Calculated properties

HSEsol predicts that tetragonal CsAgCl<sub>2</sub>(001) surface (thickness t = 9.7 Å) has a conduction band minimum below the vacuum level of 2.40 eV.
PET-MAD-S 1.6 (machine-learned potential) predicts that orthorhombic In<sub>3</sub>Ga<sub>2</sub>As<sub>3</sub>Sb<sub>2</sub>(100) surface (space group #44) (thickness t = 4.3 Å) has an E<sub>surf</sub> of 0.44 J m⁻².
GGA-PBEsol predicts that cubic Ni<sub>6</sub>In<sub>2</sub>N (space group #225) has a calculated band-gap energy of 0.00 eV.
r²SCAN predicts that the (110) surface of Hf5VRu4 (space group P4/mmm) (9.1 Å film) (remark: doubtful) has a DOS within ~0.2 eV of E<sub>F</sub> of 0.583 states/eV per atom, an electron spin polarization in an energy window around E<sub>F</sub> of 3.14 % and a maximum local spin moment of 2.724 Bohr magnetons.